Simulation summary

[DFT (PBEsol)] ZrAl3-type Pd3In (I4/mmm), +2% uniaxial strain along [001], other dimensions held: softest optical mode frequency at q = 0 (negative if unstable) = 97.17 cm⁻¹
[HISS] monoclinic ordered K3AgI0.5Br1.5 (#5): softest optical mode frequency at q = 0 (negative if unstable) = 29.51 cm⁻¹
[PET-OMAD-S (machine-learned potential)] trigonal HfWTiN3 (#164): softest optical mode frequency at q = 0 (negative if unstable) = -46.85 cm⁻¹
[HSE06 hybrid DFT] tetragonal LaCu2BiO2Se2 (#99): softest optical mode frequency at q = 0 (negative if unstable) = 39.80 cm⁻¹
[r2SCAN meta-GGA] rhombohedral MgSnBr6 (#148): softest optical mode frequency at q = 0 (negative if unstable) = 55.55 cm⁻¹, ⟨ε∞⟩ = 4.447, polarization-averaged long-wavelength refractive index = 2.109
[optB88-vdW] NiAs-type AlAs (P63/mmc), +1.2% biaxial strain in the (0001) plane: softest optical mode frequency at q = 0 (negative if unstable) = 114.5 cm⁻¹
[DFT (PBEsol)] tetragonal ordered Sn0.5Ge0.5O2 (#119), at 20 GPa: softest optical mode frequency at q = 0 (negative if unstable) = 171.8 cm⁻¹
[SG4] zinc blende gallium monoarsenide, +1.2% axial strain in the [111] direction: softest optical mode frequency at q = 0 (negative if unstable) = 259.5 cm⁻¹